DFT results

| crystal | symmetry | case | method | density of states N(E) averaged over approximately EF ± 0.4 eV [states/eV per atom] |
|---|---|---|---|---|
| WTiSi₂ | P-6m2 | Mn at the W position (Mn_W), 1 in every 9 substituted | r²SCAN | 0.486 |
| A15 Mo₃Al | - | - | GGA-PBE | 0.450 |